Simulation summary

Q: What does r2SCAN+U give for ferrous pseudobrookite (Ti2FeO5) (temperature: 166) (remark: without scattering by spins)?
A: The lattice thermal conductivity in its best direction at 166 K by the Boltzmann equation in r2SCAN+U is 16.52 W/(m K), the mean lattice thermal conductivity with one isotope of each element at 166 K by the Boltzmann equation in r2SCAN+U is 16.16 W/(m K), the lattice thermal conductivity along a at 166 K by the Boltzmann equation in r2SCAN+U is 16.52 W/(m K), the lattice thermal conductivity along b at 166 K by the Boltzmann equation in r2SCAN+U is 15.95 W/(m K) and the lattice thermal conductivity along c at 166 K by the Boltzmann equation in r2SCAN+U is 15.72 W/(m K).